DFT results

When SnPb3Se3I2 (P3m1) is calculated with r²SCAN+rVV10, the average volume per atom is 32.5 Å³/atom.
We ran r²SCAN on Rb2Na3Nb5O15 (R3c) and found that its electronic part of the relative permittivity (εel) is 4.90.